Computed values

hybrid DFT (HSE06) run on PbMn2O6 (space group P-31m) (remark: without scattering by spins) finished: a-axis lattice thermal conductivity at 300 K (BTE, HSE06) = 20.04 W m-1 K-1, BTE-calculated LTC along the b axis at 300 K using HSE06 = 20.04 W m-1 K-1, phonon thermal conductivity along c at 300 K from Boltzmann transport calculations with the HSE06 hybrid functional = 17.09 W m-1 K-1, mean phonon thermal conductivity κph at 300 K for isotopically pure material (Boltzmann transport, HSE06) = 19.13 W m-1 K-1, lattice thermal conductivity (LTC) along the highest-LTC direction, HSE06-BTE, 300 K = 20.04 W m-1 K-1